Computed values

## BiSbO3 [P21/c]
hybrid DFT (HSE06) results
calculated energy gap: 3.37 eV

## hexagonal CsNi$_6$In$_4$Sb$_4$ [P6/mmm]
r2SCAN+rVV10 results
E$_{form}$: -0.30 eV/atom